DFT results

compound & case & functional & remark & T_low of the atomic layer deposition window, scanned from 50 to 400 °C [°C] \\
\hline
thermal ALD of Ru on Ru(0001) from Ru(tmm)(CO)3, then O2, then CH3OH & doses: 10 Pa for 2 s then 100 Pa for 10 s then 100 Pa for 10 s, with 5 s purges, tmm: trimethylenemethane & a mean-field microkinetic model on RPBE//rev-vdW-DF2 (worse than guessing on published processes) & this model missed its lab check; the model has no sink for the precursor's carbon, so any that stays limits growth & 150 \\
AB-type thermal ALD of Rh on Rh(111) (A = [RhCl(CO)2]2, B = HCOOH) & doses: 10 Pa for 2 s then 100 Pa for 10 s, with 5 s purges & a mean-field microkinetic model on r²SCAN+rVV10//rev-vdW-DF2 (worse than guessing on published processes) & this model missed its lab check; the model has no sink for the precursor's carbon, so any that stays limits growth; the slab's lower magnetic state isn't used; near this end, growth may be false, as it's under a layer whose volatility is assumed & 175 \\
thermal Ir ALD process (precursor: Ir(CH2CHCHCH2)(C5H5), reactant: H2O, substrate: Ir(211)) & doses: 10 Pa for 2 s then 100 Pa for 10 s, with 5 s purges & a mean-field microkinetic model on RPBE//rev-vdW-DF2 (worse than guessing on published processes) & this model missed its lab check; every site acts as a step edge in the model; the precursor already loosens a ligand as it lands; the model has no sink for the precursor's carbon, so any that stays limits growth & 300 \\